Formula, Space group, Case, Method, Remark, Result
V2WGe6, C222, -, r2SCAN, -, formation energy -0.03 eV per atom
InPd4Sb3 (010), Imm2, film thickness 11.2 Å, HSE06, -, computed band gap 0.00 eV
Mg2ZnBN3, P63/mmc, "Zn-site Al (AlZn), substitution level 1/6", PET-OMat-S (machine-learned potential), -, substitution energy -1.71 eV
YbRh2Si2, I4/mmm, "Cu substituting for Rh, 1 in 10", PBEsol, doubtful, density of states within about 0.4 eV of the Fermi level 2.273 states/eV per atom
MgAg2GeS4 (100), I-4, film thickness 11.3 Å, r2SCAN, -, ionization potential 6.30 eV
RuRh3Co2 (11-20), P3m1, film thickness 4.0 Å, PBEsol, -, density of states within about 0.2 eV of the Fermi level 1.655 states/eV per atom; spin polarisation near the Fermi level -8.88 %; largest spin moment on one atom 1.974 μB
FeCuO3, R-3, "neutral Cu on the Fe site (CuFe), supercell of 40 atoms", r²SCAN+rVV10, not the ground state, net spin moment of the cell 19 μB; largest spin moment on one atom 1.935 μB
K2NiF4 (potassium tetrafluoronickelate), I4/mmm, "(001) face, film thickness 19.4 Å", r²SCAN+rVV10, not the ground state, largest spin moment on one atom 1.726 μB
In3B2As4Sb, P1, "As-site S (SAs) (site 2 of 4), substitution level 1/16", r2SCAN, -, computed widest gap near the Fermi level 0.283 eV; computed gap between filled and empty levels 0.000 eV
Ti2Sn, P63/mmc, "Ti-site Pb (PbTi) (11-fold site), substitution level 1/24", PET-MAD-S 1.6 (machine-learned potential), -, substitution energy 2.85 eV
NbRh (001), P2/m, film thickness 18.0 Å, OFR2, -, work function 4.40 eV
W4Mo5 (110), I4/mmm, film thickness 20.0 Å, r2SCAN, -, work function 4.63 eV